Computed values

Formula & Symmetry & Theory & Result \\
\hline
TiSCl & Pmmn & r2SCAN+rVV10 & volumetric mass density 3.17 g cm⁻³; cohesive energy 4.87 eV atom⁻¹ \\
Sr$_{12}$HgCo$_{5}$Si$_{12}$O$_{42}$ & P1 & r2SCAN+U & volumetric mass density 4.18 g cm⁻³; signed distance to the hull of all other phases (positive above) 14 meV atom⁻¹ \\